Crystal & Case & Theory & Remark & Result \\
\hline
substrate-free HfO2 film 8 cation layers thick, cut parallel to the (010) plane of the non-polar Pbcn crystal & Miller indices referred to a 4.9 × 5.7 × 5.2 Å cell, clean surface & r²SCAN+rVV10 & not checked against measurements & ⟨M–O⟩ bond length of 2-coordinated surface O atoms 2.01 angstrom; average q_Bader of surface O bound to 2 cations -1.28 e; ⟨M–O⟩ bond length of 3-coordinated surface O atoms 2.07 angstrom; average q_Bader of surface O bound to 3 cations -1.31 e \\
unsupported 6-cation-layer ZrO2 (-111) slab cleaved from the monoclinic P21/c phase & without adsorbed species & r²SCAN+rVV10 & not checked against measurements & ⟨M–O⟩ bond length of 2-coordinated surface O atoms 1.98 angstrom; average q_Bader of surface O bound to 2 cations -1.21 e; ⟨M–O⟩ bond length of 3-coordinated surface O atoms 2.15 angstrom; average q_Bader of surface O bound to 3 cations -1.34 e; ⟨M–O⟩ bond length of 4-coordinated surface O atoms 2.20 angstrom; average q_Bader of surface O bound to 4 cations -1.36 e \\
free-standing (101) slab of polar orthorhombic (Pca21) Hf0.5Zr0.5O2 with 8 cation layers & polar axis c, Hf and Zr in alternate planes, in-plane lattice relaxed, with areas as cut, with 1 × (OH⁻ added on the positive face and H⁺ added on the negative face) per 37 Å² cell & r²SCAN+rVV10 & not checked against measurements & average metal–oxygen bond distance for O bonded to 2 cations at the positively poled surface 2.01 angstrom; mean QTAIM charge of O with 2 nearest-neighbour cations at the polarisation's positive face -1.27 e; average metal–oxygen bond distance for O bonded to 3 cations at the positively poled surface 2.17 angstrom; mean QTAIM charge of O with 3 nearest-neighbour cations at the polarisation's positive face -1.33 e; mean metal–OH distance for OH bonded to 2 metal atoms at the positive polar face 2.19 angstrom; average Bader charge of OH coordinated to 2 cations on the positively polarized surface -0.69 e \\
free-standing brookite TiO2(100) slab with 5 cation layers & Miller indices referred to a 9.2 × 5.4 × 5.1 Å cell, clean surface & r²SCAN+rVV10 & not checked against measurements & avg. O bond length (O CN = 2, lower-E_vac side) 1.83 angstrom; mean Bader (AIM) charge per O atom bonded to 2 cations at the face whose vacuum level lies lower -1.06 e; avg. O bond length (O CN = 3, lower-E_vac side) 1.95 angstrom; mean Bader (AIM) charge per O atom bonded to 3 cations at the face whose vacuum level lies lower -1.17 e \\
free-standing SnO2(001) thin film (rutile, P42/mnm, 10 cation layers) & without adsorbed species & r²SCAN+rVV10 & not checked against measurements & ⟨M–O⟩ bond length of 2-coordinated surface O atoms 2.04 angstrom; average q_Bader of surface O bound to 2 cations -1.17 e \\